Formula  Symmetry  Functional  Remark  Enthalpy of mixing ΔH_mix from the C2/c end members AuAlS₂ and AuAlSe₂ [meV atom⁻¹]
Au2Al2SeS3  P1  HSE06  doubtful: it includes the strain energy of another functional's geometry  8.652